Computed values

## a-SiO2 (4.1 OH/nm²) bearing O-WF5* from O-H* + WF6 → O-WF5* + HF, reaction WF5* + H2 → WHF4* + HF, supercell area of 1.45 nm²
optB88-vdW//r²SCAN+rVV10 results
remark: not checked against measurements; one patch of a glass that a learned potential made; the reference surface relaxed to a lower form; the slab has a lower form
activation barrier from the adsorbed state: 1.75 eV
ΔE_TS (vs. separated reactants): 1.67 eV
ΔE_r for forming the adsorbed products from the non-interacting reactants: 1.31 eV
net reaction energy with reactants and products at infinite separation: 1.54 eV
ΔE_rxn (separated reactants → separated products, surface annealed): 1.46 eV
desorption energy of the gaseous by-product: 0.23 eV

## Si(111) with every top Si atom bearing a single H, etch step (*Si)SiH2Cl → *SiH + SiHCl(g) (SiHCl leaving), cell area 1.15 nm²
r²SCAN+rVV10 results
remark: this method missed its lab check on barriers; the products lie above the transition state; the saddle covers only part of the step
activation barrier: 1.79 eV
E_a,overall (largest rise from any state to a later one, incl. desorption): 2.54 eV